Calculated properties

Task: estimate the r²SCAN result for a Zn atom (bonded to 4 O; 2.66 Å from the defect) at interstitial H (charge -1; as H on metal; nearest metals Zn at 1.6 Å, In at 2.5 Å, Zn at 2.7 Å, Zn at 3.0 Å and In at 3.1 Å) in underdense amorphous InGaZnO4 of density 4.75 g/cm³ (remark: not checked against measurements; a learned potential made the glass; usually not the lowest form at this charge; includes a lasting rearrangement of the glass; without the cell's charged background, about 0.2 eV higher per unit of positive charge; with the core hole its sign may differ).
Answer: initial-state Zn 1s binding-energy shift (relative to its element's mean in the defect-free film) -0.15 eV and initial-state Zn 1s binding-energy shift (relative to the same atom without the defect) 0.03 eV